compound & symmetry & case & theory & result \\
\hline
chalcopyrite magnesium silicon arsenide & No. 122 & V_Mg & the study of a defect (r2SCAN, against HSE06's band edges, with one trapped carrier's self-interaction removed) & ΔEf of the defect at midgap under optimal growth conditions for its formation 1.66 eV \\
SSeSi & No. 14 & Sb_Si & the study of a defect (r2SCAN+rVV10, against HSE06's band edges) & ΔEf of the defect at midgap under optimal growth conditions for its formation 1.29 eV \\
ordered MgSe0.5S0.5 & No. 115 & P_i & the study of a defect (r2SCAN, against HSE06's band edges) & ΔEf of the defect at midgap under optimal growth conditions for its formation 3.08 eV; interstitial formation energy at mid-gap (elemental reference) 3.08 eV \\
O10Sn3Ti2 & No. 35 & Ir_Sn & the study of a defect (r2SCAN, against HSE06's band edges) & ΔEf of the defect at midgap under optimal growth conditions for its formation 0.56 eV \\
zircon-type ScPO4 & I41/amd & interstitial Mn & the study of a defect (r2SCAN, against HSE06's band edges) & ΔEf of the defect at midgap under optimal growth conditions for its formation 2.66 eV; interstitial formation energy at mid-gap (elemental reference) 2.25 eV \\
Ag2AlBS4 & No. 82 & Cl_i & the study of a defect (r2SCAN, against HSE06's band edges) & ΔEf of the defect at midgap under optimal growth conditions for its formation 2.52 eV; interstitial formation energy at mid-gap (elemental reference) 1.20 eV \\
Zn(N3)2 (zinc azide) & No. 14 & Li_Zn & the study of a defect (r2SCAN+rVV10, against HSE06's band edges) & ΔEf of the defect at midgap under optimal growth conditions for its formation -1.40 eV \\
Ca3Si2P4 & P21/c & Na on Ca's site & the study of a defect (r2SCAN, against HSE06's band edges) & ΔEf of the defect at midgap under optimal growth conditions for its formation 0.22 eV \\